Calculated properties

* sapphire (alumina), defect pair of the Al vacancy and a Cl-for-O substitution, charge -1, spin 1/2, about C1 symmetry, nucleus: Al with 6 O at 1.85 to 1.97 Å, 4.0 Å from the atom with the most spin: DD-PBE0 on HSE06 geometries quadrupole coupling constant CQ(²⁷Al) 2.22 MHz, spin-up minus spin-down electron count in the atom's Voronoi cell 0.004 electrons
* 2H-aluminum nitride, P-for-Al substitution, charge +1, spin 1/2, about Cs symmetry, nucleus: Al with 4 N at 1.86 to 1.93 Å, 3.15 Å from the atom with the most spin, mean of 2 alike: DD-PBE0 on HSE06 geometries (remark: this charge is never the stable one) quadrupole coupling constant CQ(²⁷Al) 5.43 MHz, spin-up minus spin-down electron count in the atom's Voronoi cell 0.015 electrons